Simulation summary

RPBE on r²SCAN geometries run on TaC (#225), palladium diffusion by exchange with a vacancy, replacing carbon, with a carbon-site vacancy as its partner (remark: not checked against measurements) finished: Eb(solute–vacancy), with Eb > 0 for attraction = 0.14 eV
r²SCAN run on an O vacancy near the interface of SiO2 on the polar faces of 4H-SiC (model 3), 5.3 Å into the amorphous SiO2 from interface 1, the Si face, (0001), of 4H-SiC against SiO2, at a site bonded to 2 Si (remark: one site in one model; not converged with the cell's size; the same calculation in HSE06 missed its lab check) finished: effective Hubbard correlation energy U of the defect at charge +1 = -2.11 eV
ωB97M-V/SMD//B3LYP-D4 run on Ge-Ge bond of GeH(OH)₂-GeH₃, a cluster model of Ge, cleaved in water by acid hydrolysis with H₃O⁺, 3 more waters included explicitly, 1 mol dm⁻³ etchant, proceeds directly with no adduct (remark: this method missed its lab check; in ωB97M-V/SMD it lies below a neighboring minimum, so is no barrier from that side; probably too high, as the hydronium must stay beside the bond) finished: free energy of the second transition state (2 hydrogen transfers) with respect to the isolated reactants at 25 °C = 175.7 kJ mol⁻¹
G0W0@ωB97X-D3(BJ)//ωB97X-D3(BJ) run on gaseous Mn(SiH3)(CO)5, name: pentacarbonyl(silyl)manganese (remark: not checked against measurements) finished: ionisation energy of occupied level 13, counted from the highest, degenerate levels grouped = 19.2 eV, ionisation energy of occupied level 14, counted from the highest, degenerate levels grouped = 20.2 eV, ionisation energy of occupied level 15, counted from the highest, degenerate levels grouped = 35.1 eV
GGA-PBEsol run on Nb (#229), Cu_Nb at the 1/2⟨111⟩ screw dislocation, b = 1/2⟨111⟩, ξ ∥ ⟨111⟩, defect repeated periodically every 8.5 Å along the line (remark: the same calculation in r2SCAN missed its lab check in other metals) finished: defect–dislocation interaction energy, with attraction counted as positive = 0.09 eV
PBE0-D3(BJ)//ωB97X-D3(BJ) run on the gas-phase dissociative ionization e⁻ + IrCp(CO)(thf) → Ir(CO)(thf)⁺ + Cp + 2 e⁻, thf: tetrahydrofuran (remark: not checked against measurements) finished: thermochemical threshold Eth(0 K) = 10.03 eV
B3LYP-D4/C-PCM run on the first transition state in the aqueous cleavage of the Hf-O bond of Hf(OH)3-OHf(OH)3 (a cluster model of HfO2) by H3PO4, 3 further explicit waters, etchant at 1 mol/L, a path on which the metal first binds the new group; at this point: Hf-O forms finished: imaginary-mode frequency νi (magnitude) = 67 cm⁻¹
rev-vdW-DF2 on r²SCAN+rVV10 geometries run on HfAl₂O₅ (amorphous), one Ar atom, most stable site in a single supercell, center 2.27 Å from the nearest unperturbed host atom, shortest guest–host distance d(Ar–O) = 2.67 Å (remark: not checked against measurements; a learned potential made the glass) finished: insertion energy (from the gas phase, negative when bound) = 1.24 eV